r2SCAN+U gives VF$_{5}$ (C222$_{1}$, No. 20) a density of 3.02 g/cc. r2SCAN+rVV10 predicts that Ta$_{2}$S (P$\bar{3}$m1, No. 164) has a density of 11.72 g/cc, a decomposition energy (negative if stable) of 250 meV per atom, a cohesive energy of the solid of 7.08 eV per atom and a N(E$_{F}$) of 0.51 per eV per atom. DFT (PBE) predicts that Li$_{3}$SmBi$_{2}$ (P$\bar{3}$m1, No. 164) has a density of 6.97 g/cc, a decomposition energy (negative if stable) of -22 meV per atom and a N(E$_{F}$) of 0.07 per eV per atom. r2SCAN meta-GGA predicts that rorisite (CaClF) (P4/nmm, No. 129) has a density of 3.05 g/cc, a decomposition energy (negative if stable) of -28 meV per atom and a cohesive energy of the solid of 4.94 eV per atom. r2SCAN+rVV10 gives V$_{2}$CAs$_{2}$ (R$\bar{3}$m, No. 166) a density of 5.92 g/cc, a decomposition energy (negative if stable) of 107 meV per atom, a cohesive energy of the solid of 5.17 eV per atom and a N(E$_{F}$) of 0.67 per eV per atom. r2SCAN meta-GGA predicts that YF3 (P63/mmc) has a density of 5.25 g/cc. In experiments on YF3 (orthorhombic YF3 type, Pnma), the density is 5.069 g/cm³ (X-ray density, X-ray diffraction). DFT (PBE) predicts that wurtzite CdTe has a density of 5.50 g/cc, a decomposition energy (negative if stable) of 3 meV per atom and a cohesive energy of the solid of 2.04 eV per atom. When it is measured, the density is 5.9 g/cm³ (wurtzite, 300 K). When CdTe (ZnS type, F-43m) is measured, the cohesive energy is 2.15 eV per atom (atomization enthalpy at 298 K, thermochemical cycle). r2SCAN meta-GGA gives Hf$_{2}$ZrNi$_{9}$ (P4/mmm, No. 123) a density of 10.65 g/cc, a cohesive energy of the solid of 5.47 eV per atom and a N(E$_{F}$) of 0.185 per eV per atom. r2SCAN+rVV10 gives Sn2Mo3O8 (R3m) a density of 5.39 g/cc and a cohesive energy of the solid of 5.58 eV per atom. r2SCAN meta-GGA gives Bi$_{2}$Mn$_{2}$Se$_{5}$ (P$\bar{3}$m1, No. 164) a density of 6.63 g/cc, a decomposition energy (negative if stable) of 33 meV per atom and a cohesive energy of the solid of 3.25 eV per atom. DFT (PBE) gives Mn$_{3}$(BO$_{3}$)$_{4}$ (R32, No. 155) a density of 3.54 g/cc, a decomposition energy (negative if stable) of 89 meV per atom and a cohesive energy of the solid of 5.86 eV per atom. r2SCAN+rVV10 predicts that AgInSe2 (Ibam) has a density of 6.45 g/cc and a cohesive energy of the solid of 3.21 eV per atom. Experimentally, AgInSe2 (I-42d) has a cohesive energy of 3.122 eV per atom (mass spectrometry). Experimentally, AgInSe2 (chalcopyrite, I-42d) has a density of 5.81 g/cm³ (X-ray). r2SCAN meta-GGA gives Na$_{2}$Pd$_{3}$S$_{4}$ (Immm, No. 71) a density of 4.73 g/cc, a decomposition energy (negative if stable) of 74 meV per atom and a cohesive energy of the solid of 3.61 eV per atom. r2SCAN+rVV10 gives FeAsO$_{4}$ (I4$_{1}$md, No. 109) a density of 5.54 g/cc, a decomposition energy (negative if stable) of 26 meV per atom and a cohesive energy of the solid of 4.69 eV per atom. In the lab, FeAsO4 (monoclinic, P21/c) shows a density of 4.32 g/cm³ (single crystal, specific gravity). r2SCAN+D4 predicts that C$_{2}$H$_{11}$P$_{2}$O$_{2}$N (P1, No. 1) has a density of 1.30 g/cc and a decomposition energy (negative if stable) of 155 meV per atom. r2SCAN+U predicts that KCuVF$_{7}$ (C2/c, No. 15) has a density of 3.13 g/cc. r2SCAN+rVV10 predicts that TlBiSe$_{2}$ (P6$_{3}$/mmc, No. 194) has a density of 8.05 g/cc and a cohesive energy of the solid of 3.08 eV per atom. r2SCAN+rVV10 predicts that KSrCl$_{3}$ (R3c, No. 161) has a density of 2.38 g/cc, a decomposition energy (negative if stable) of 54 meV per atom and a cohesive energy of the solid of 3.99 eV per atom. r2SCAN meta-GGA predicts that CaIrSb (Pnma, No. 62) has a density of 9.07 g/cc, a cohesive energy of the solid of 4.68 eV per atom and a N(E$_{F}$) of 0.47 per eV per atom. optB86b-vdW predicts that SiH3Cl (Cmc21) has a density of 1.33 g/cc and a decomposition energy (negative if stable) of 17 meV per atom. DFT (PBE) gives (H$_{3}$O)Cl (R3m, No. 160) a density of 1.24 g/cc, a decomposition energy (negative if stable) of -35 meV per atom and a cohesive energy of the solid of 3.17 eV per atom. r2SCAN meta-GGA gives YCo$_{5}$P$_{3}$ (Pnma, No. 62) a density of 7.30 g/cc, a decomposition energy (negative if stable) of -8 meV per atom, a cohesive energy of the solid of 4.98 eV per atom and a N(E$_{F}$) of 0.38 per eV per atom. r2SCAN meta-GGA predicts that La$_{4}$AsP$_{2}$ (Cmc2$_{1}$, No. 36) has a density of 5.51 g/cc, a decomposition energy (negative if stable) of 33 meV per atom, a cohesive energy of the solid of 5.17 eV per atom and a N(E$_{F}$) of 0.59 per eV per atom. r2SCAN+U+rVV10 gives Cs$_{3}$CoO$_{3}$I (P$\bar{1}$, No. 2) a density of 4.67 g/cc.